{"formula": "Cd2GeTe4", "sg": "I-4", "xc": "r²SCAN, static, by perturbation theory", "static powder d_eff [pm/V]": 167.67, "static SHG d_max (parallel polarizations) [pm/V]": 229.09}
{"formula": "Dy6ZnTiO12", "sg": "Cm", "xc": "r²SCAN, static, by perturbation theory", "static powder d_eff [pm/V]": 2.40, "static SHG d_max (parallel polarizations) [pm/V]": 4.35}
{"formula": "NaSbO2", "sg": "Cc", "xc": "r²SCAN, static, by perturbation theory", "static powder d_eff [pm/V]": 9.45, "static SHG d_max (parallel polarizations) [pm/V]": 19.56}
{"formula": "(PH4)Cl·3HF", "sg": "R3", "xc": "r²SCAN, static, by perturbation theory", "static powder d_eff [pm/V]": 1.51, "static SHG d_max (parallel polarizations) [pm/V]": 2.24}
{"formula": "LiDy2NbO6", "sg": "R3", "xc": "r²SCAN, static, by perturbation theory", "static powder d_eff [pm/V]": 1.20, "static SHG d_max (parallel polarizations) [pm/V]": 1.74}